Calculated properties

crystal, symmetry, case, method, remark, result
monoclinic ZrO2, P21/c, "Ca on Zr's site next to Cl on O's site, charge -1, on the O site with 3 Zr at 2.05 to 2.16 Å", DFT-r2SCAN, -, Bader charge of Zr (one atom 4.0 Å from the defect's centre) 2.64 e; Bader charge of Zr (one atom 4.2 Å from the defect's centre) 2.64 e
reaction Hf(N(CH3)2)2(NH2)(Cp)* → Hf(N(CH3)2)2(Cp)* + NH2* on Hf/N-terminated HfN(100), -, -, r²SCAN+rVV10//rev-vdW-DF2, this method puts whole depositions too far uphill, reaction energy (each species adsorbed separately) 0.32 eV